4H-CSi (P6_3mc, hexagonal), As incorporated on the Si sublattice (As_Si), 4H polytype, quasi-cubic (k) Si site, charge +1 by PBEsol (partly with r²SCAN force constants) + T-matrix (remark: not checked against measurements; the defect's scattering is probably a little low; a charged defect's resonance can depend on the cell's size) → lowest phonon scattering resonance frequency (sharp or broad) from phase-shift analysis 7.0 THz